Calculated properties

trigonal NbLiO3 (-3% strain applied along the [11-20] axis) was studied in PBE, where its calculated bandgap equals 3.34 eV. When unstrained NbLiO3 (ferroelectric, R3c) is measured, the optical gap is 3.78 eV (direct, optical absorption).
Within PBE, NbTaO5 [P2/m, no. 10] ((100) biaxial strain, ε∥ = -1.5%, ε⊥ = 0) is found to have a calculated bandgap of 2.84 eV.
Within GW (G0W0@PBE), SrO2 [Cmmm, no. 65] (under 4 GPa) is found to have a calculated bandgap of 4.83 eV.
Cd13Fe [C2/m, no. 12] was studied in PBE, where its calculated bandgap equals 0.00 eV.
Within PBE+D3(BJ), BiSbTe3 [P2/m, no. 10] (+3% axial strain along [010] at fixed cross-section) (remark: doubtful: the gap is so narrow that the bands may be crossed or inverted) is found to have a calculated bandgap of 0.10 eV.
Within PBE+D3(BJ), AlGa2As3 [Cc, no. 9] is found to have a calculated bandgap of 0.91 eV.
B2 NiMn [Pm-3m] (+2% biaxial strain in the (001) plane) was studied in PBEsol, where its calculated bandgap equals 0.00 eV. Measurements on unstrained NiMn (L1_0, P4/mmm) find a band gap of 0 eV (a metal, no gap).
β-Si3N4 was studied in BLYP, where its calculated bandgap equals 4.44 eV. Measurements on Si3N4 (amorphous) find a band gap of 5.0 eV (298 K).